Within PBEsol on HSE06 geometries, the Cl-Si pair (Cl<sub>O</sub>–Si<sub>Zr</sub>) in monoclinic ZrO<sub>2</sub> (P2<sub>1</sub>/c) (charge 0, spin 1/2, on the O site with 3 Zr at a mean 2.09 Å, about C1 symmetry, nucleus: Si with 5 O at 1.72 to 1.86 Å and 1 Cl at 2.35 Å, part of the defect, 4.67 Å from the atom with the most spin) (remark: this charge is never the stable one) is found to have a Voronoi atomic spin population ρ of 0.000 electrons.

Rh replacing Si in 4H-SiC (P6<sub>3</sub>mc) (4H polytype, charge -1, spin 1, on the hexagonal site of Si, about Cs symmetry, nucleus: Si with 4 C at 1.84 to 1.90 Å, 3.1 Å from the atom with the most spin, mean of 2 alike) was studied in HSE06 (remark: the ground state is unsure), where its Voronoi atomic spin population ρ equals 0.031 electrons, its atomic s spin population ρ<sub>s</sub> (PAW sphere) equals 0.002 electrons, its integrated p spin density inside the atomic PAW sphere equals 0.002 electrons and its d-projected spin magnetization within the atom's PAW sphere equals 0.008 electrons.

Within PBEsol on HSE06 geometries, Tc replacing Sn in cassiterite (SnO<sub>2</sub>) (charge +1, spin 1, about C2h symmetry, nucleus: Sn with 6 O at 2.06 to 2.10 Å, 3.73 Å from the atom with the most spin, mean of 2 alike) is found to have a Voronoi atomic spin population ρ of 0.003 electrons.

Within DD-PBE0 on HSE06 geometries, the O-Si pair (O<sub>N</sub>–Si<sub>Al</sub>) in AlN (charge -1, spin 1/2, about Cs symmetry, nucleus: Si with 3 N at 1.83 to 1.96 Å, part of the defect and with the most spin) is found to have a Voronoi atomic spin population ρ of 0.263 electrons.

Within r²SCAN on HSE06 geometries, Ta in an interstitial position in GaAs (charge +1, spin 1, about C3v symmetry, nucleus: Ta with 4 Ga at 2.52 to 2.70 Å and 6 As at 2.83 to 2.89 Å, part of the defect and with the most spin) is found to have a Voronoi atomic spin population ρ of 1.223 electrons.

Within HSE06, the B-Sn pair (B<sub>C</sub>–Sn<sub>C</sub>) in cubic diamond (C) (charge 0, spin 1/2, about C3v symmetry, nucleus: Sn with 6 C at 1.89 to 2.56 Å and 1 B at 1.94 Å, part of the defect, 1.94 Å from the atom with the most spin) is found to have a Voronoi atomic spin population ρ of 0.160 electrons, an atomic s spin population ρ<sub>s</sub> (PAW sphere) of 0.031 electrons, an integrated p spin density inside the atomic PAW sphere of 0.230 electrons, a d-projected spin magnetization within the atom's PAW sphere of 0.025 electrons and a f-projected spin magnetization within the atom's PAW sphere of 0.005 electrons.

Within PBEsol on HSE06 geometries, the Sn-Ta pair (Sn<sub>Hf</sub>–Ta<sub>Hf</sub>) in monoclinic HfO<sub>2</sub> (P2<sub>1</sub>/c) (charge 0, spin 1/2, about C1 symmetry, nucleus: Sn with 7 O at 2.05 to 2.44 Å, part of the defect and with the most spin) (remark: this charge is never the stable one) is found to have a Voronoi atomic spin population ρ of 0.320 electrons.

Within PBEsol on HSE06 geometries, the Se-H pair (Se<sub>Si</sub>–H<sub>i</sub>) in Si (charge 0, spin 1/2, about C3v symmetry, nucleus: Si with 4 Si at 2.35 to 2.36 Å, 5.84 Å from the atom with the most spin, mean of 3 alike) (remark: the cell is far too small for this state) is found to have a Voronoi atomic spin population ρ of 0.005 electrons.

Within DD-PBE0 on HSE06 geometries, Mn replacing Hf in ordered Hf<sub>0.5</sub>Zr<sub>0.5</sub>O<sub>2</sub> (Pc) (polar orthorhombic phase, Hf and Zr in alternate (001) planes, charge +1, spin 2, about C1 symmetry, nucleus: Zr with 7 O at 2.02 to 2.33 Å, 3.28 Å from the atom with the most spin) (remark: a state with opposed spins is lower; the ground state is unsure) is found to have a Voronoi atomic spin population ρ of 0.004 electrons.

Within r²SCAN on HSE06 geometries, Cd replacing Si in α-quartz SiO<sub>2</sub> (P3<sub>2</sub>21) (charge +2, spin 2, about C2 symmetry, nucleus: Si with 4 O at 1.60 to 1.63 Å, 3.59 Å from the atom with the most spin, mean of 2 alike) (remark: a lower, rearranged state exists; the ground state is unsure) is found to have a Voronoi atomic spin population ρ of -0.001 electrons.

Within r²SCAN on HSE06 geometries, Tc on Si's site in β-Si3N4 (P63/m) (charge +2, spin 1/2, about Cs symmetry, nucleus: Si with 4 N at 1.71 to 1.79 Å, 3.16 Å from the atom with the most spin) is found to have a Voronoi atomic spin population ρ of 0.006 electrons.

Within HSE06, a vacancy of O next to a vacancy of O in ZrSiO4 (I41/amd) (charge -3, spin 1/2, about C1 symmetry, nucleus: Si with 4 O at 1.59 to 1.64 Å, 3.21 Å from the atom with the most spin) is found to have a Voronoi atomic spin population ρ of 0.006 electrons, an atomic s spin population ρ<sub>s</sub> (PAW sphere) of 0.002 electrons, an integrated p spin density inside the atomic PAW sphere of 0.003 electrons and a d-projected spin magnetization within the atom's PAW sphere of 0.001 electrons.

Ca on Al's site next to La on Al's site in α-Al2O3 (R-3c) (charge 0, spin 1/2, about C1 symmetry, nucleus: Al with 6 O at 1.86 to 1.99 Å, 1.86 Å from the atom with the most spin) was studied in HSE06, where its Voronoi atomic spin population ρ equals -0.005 electrons, its atomic s spin population ρ<sub>s</sub> (PAW sphere) equals -0.001 electrons, its integrated p spin density inside the atomic PAW sphere equals -0.003 electrons and its d-projected spin magnetization within the atom's PAW sphere equals -0.001 electrons.

The F-Mn pair (F<sub>N</sub>–Mn<sub>Ga</sub>) in GaN (charge +1, spin 5/2, about Cs symmetry, nucleus: Mn with 3 N at 2.02 to 2.03 Å and 1 F at 2.29 Å, part of the defect and with the most spin) was studied in DD-PBE0 on HSE06 geometries, where its Voronoi atomic spin population ρ equals 4.552 electrons.

Sb on Hf's site in HfSiO4 (I41/amd) (charge -2, spin 1/2, about D2d symmetry, nucleus: Si with 4 O at 1.61 to 1.63 Å, 3.66 Å from the atom with the most spin, mean of 4 alike) was studied in HSE06 (remark: this charge is never the stable one), where its Voronoi atomic spin population ρ equals 0.000 electrons.

Within r²SCAN on HSE06 geometries, As replacing In in InP (charge +1, spin 1/2, about Td symmetry, nucleus: P with 4 In at 2.56 to 2.57 Å, 4.23 Å from the atom with the most spin, mean of 12 alike) is found to have a Voronoi atomic spin population ρ of 0.011 electrons.

Zn on Ga's site next to interstitial H in β-Ga2O3 (C2/m) (charge +1, spin 1/2, on the Ga site with 4 O at a mean 1.84 Å, about C1 symmetry, nucleus: Ga with 6 O at 1.92 to 2.06 Å, 2.04 Å from the atom with the most spin) was studied in DD-PBE0 on HSE06 geometries, where its Voronoi atomic spin population ρ equals -0.006 electrons.

Within HSE06, the B-S pair (B<sub>Ge</sub>–S<sub>Ge</sub>) in Ge (at the measured lattice, charge 0, spin 1/2, about Cs symmetry, nucleus: Ge with 4 Ge at 2.44 to 2.45 Å, 3.94 Å from the atom with the most spin, mean of 2 alike) is found to have a Voronoi atomic spin population ρ of 0.028 electrons, an atomic s spin population ρ<sub>s</sub> (PAW sphere) of 0.004 electrons, an integrated p spin density inside the atomic PAW sphere of 0.009 electrons and a d-projected spin magnetization within the atom's PAW sphere of 0.002 electrons.

Within PBEsol on HSE06 geometries, the Ga-vacancy pair (Ga<sub>Si</sub>–V<sub>Si</sub>) in zincblende Si<sub>0.5</sub>Ge<sub>0.5</sub> (F-43m) (an ordered alloy, charge 0, spin 1/2, about C1 symmetry, nucleus: Ge with 3 Si at 2.42 to 2.51 Å, 3.71 Å from the atom with the most spin) is found to have a Voronoi atomic spin population ρ of 0.034 electrons.